Simulation summary

1. ordered NaGaSe1.5Te0.5 (C2): PET-OMat-S (machine-learned potential) min. optical phonon freq. at Γ (imag. as negative) 43.85 1/cm